- AlB2N3 in Cm, at 3 GPa: HSE06@PBE computed direct gap Eg,dir 4.791 eV
- calcite-type VBO3 in R-3c, +1.2% biaxial strain in the (0001) plane: GGA-PBEsol perpendicular strain ε⊥ along the (0001) normal -1.352 %
- L10 MnGa in P4/mmm, at 6 GPa: LDA computed E_gap 0.00 eV
- ordered CdS0.5Te0.5 in P3m1, ε_biax = +4.5% in the (0001) plane, all other strains zero: B3LYP computed E_gap 1.25 eV